Calculated properties

| formula | symmetry | method | remark | net magnetic moment [μB/atom] |
|---|---|---|---|---|
| FeCoN | P4mm, no. 99 | DFT-r2SCAN | the magnetic order is undecided | 0.0 |
| PbAu2PtCa4 | I4/mmm, no. 139 | DFT-r2SCAN | - | 0.0 |
| Mo2HfB6 | P6/mmm, no. 191 | DFT-PBE | - | 0.0 |
| Ga3Ni2Ca | Cmcm, no. 63 | DFT-r2SCAN | - | 0.0 |
| brucite (MgO2H2) | - | DFT-PBE | - | 0.0 |
| SmCd3 | R-3m | DFT-r2SCAN | 4f moments left out | 0.0 |
| PtLi | P2_13, no. 198 | DFT-PBE | - | 0.0 |
| PbCdS2 | R-3m | r2SCAN+rVV10 | - | 0.0 |